First-principles data

At the r2SCAN+rVV10 level, an isolated W adatom on Ru(0001) with 25% Pt in the top layer (remark: the added element's arrangement is assumed) shows a shortest interatomic distance to Ru at the equilibrium adsorption site (lowest in energy) of 2.33 Å, an adsorption height at the most stable site, measured from the clean surface's topmost atom of 1.56 Å, a q_Bader at the most stable adsorption site of 0.57 e and a magnitude of the adatom's Hirshfeld magnetic moment (spin only) at the lowest-energy site of 0.00 μB.